Calculated properties

According to r2SCAN+rVV10, tetragonal AlSbO₄ (P-42₁m) has an incompressibility of 227 GPa. According to DFT-r2SCAN, hexagonal Gd₂Fe₂I (P6₃/mmc) has an incompressibility of 35 GPa. According to DFT-r2SCAN, La3Ga5SiO14 (P3) has an incompressibility of 96 GPa. According to r2SCAN+U, hexagonal Rb₂Ba₂Ni₃O₉ (P-6m2) has an incompressibility of 37 GPa. According to DFT-r2SCAN, monoclinic TlSbO₄ (P2/c) has an incompressibility of 136 GPa. According to r2SCAN+D4, monoclinic BiScO₂(OH)₂ (Cm) has an incompressibility of 82 GPa. According to DFT-r2SCAN, Cs6W2O9 (I4/m) has an incompressibility of 21 GPa. According to r2SCAN+U+rVV10, triclinic TiGe₆NbMoF₂₄ (P-1) has an incompressibility of 17 GPa. According to r2SCAN+rVV10, AgIn3Te2Se3 (P1) has an incompressibility of 30 GPa. According to r2SCAN+U, triclinic Gd₇Cu₁₆ZnO₃₂ (P1) has an incompressibility of 156 GPa. According to DFT-r2SCAN, monoclinic Ge₃Se₄ (C2/m) has an incompressibility of 51 GPa. According to DFT-r2SCAN, RuIrSiP (P21/c) has an incompressibility of 231 GPa. At the DFT-r2SCAN level, orthorhombic Co₂₁Cu₆Al₂₅Ge₂ (Pmmm) shows an incompressibility of 169 GPa. At the DFT (LDA) level, rhombohedral Mg₂AlNbO₆ (R3) shows an incompressibility of 181 GPa. According to DFT-r2SCAN, tetragonal Ba₄Sc₃O₈ (I4/mmm) has an incompressibility of 100 GPa. According to DFT-r2SCAN, Ti2Os (P-3m1) has an incompressibility of 196 GPa. According to DFT-r2SCAN, monoclinic CsLi₂TaSi₄O₁₂ (C2) has an incompressibility of 67 GPa. According to DFT-r2SCAN, orthorhombic LaGe₃ (Cmcm) has an incompressibility of 71 GPa. At the DFT-r2SCAN level, C15 Laves phase BaPd2 (Fd-3m) shows an incompressibility of 82 GPa. At the DFT-r2SCAN level, triclinic Sr₂Bi₃FeO₁₂ (P-1) shows an incompressibility of 112 GPa. According to DFT-r2SCAN, monoclinic Na₃Li₂Cu₅O₆F₂ (P2₁/m) has an incompressibility of 54 GPa. At the DFT-r2SCAN level, Na14Li (P42/mnm) shows an incompressibility of 8 GPa. According to r2SCAN+U, monoclinic CuIn₃V₄O₁₆ (P2/m) has an incompressibility of 89 GPa. At the r2SCAN+rVV10 level, cubic Y₃Cu₃Sb₄ (I-43d) shows an incompressibility of 86 GPa. At the DFT-r2SCAN level, Sr3Nb4O12 (Pnma) shows an incompressibility of 137 GPa. According to DFT-r2SCAN, tetragonal Mn₃GaGe₄ (P-4n2) has an incompressibility of 71 GPa. At the DFT-PBEsol level, Mo3N4 (Pm-3m) shows an incompressibility of 347 GPa. At the DFT-r2SCAN level, tetragonal SrMgSi (P4/nmm) shows an incompressibility of 45 GPa. At the DFT-r2SCAN level, Zr3SnO8 (P-43m) shows an incompressibility of 224 GPa. According to DFT-r2SCAN, orthorhombic KSrRh₄As₄ (Cmmm) has an incompressibility of 70 GPa. At the r2SCAN+rVV10 level, triclinic InRh₁₂Sb₁₀Se₁₃ (P1) shows an incompressibility of 127 GPa. At the r2SCAN+rVV10 level, orthorhombic BeZnAsI (Pna2₁) shows an incompressibility of 43 GPa.